When monoclinic Rb<sub>3</sub>PrTb<sub>2</sub>Te<sub>6</sub> (No. 12) is calculated with r2SCAN+rVV10, the V/N is 37.7 A^3/atom. When HfZrAu4 (P4/mmm) is calculated with r2SCAN meta-GGA, the V/N is 18.6 A^3/atom.